Task: estimate the r²SCAN+rVV10 result for monoclinic P2 S6 Sn2 [Pc, monoclinic].
Answer: frequency of the softest optical mode at the Brillouin-zone center 27 cm⁻¹ and frequency of the highest optical mode at q = 0 neglecting LO–TO splitting 622 cm⁻¹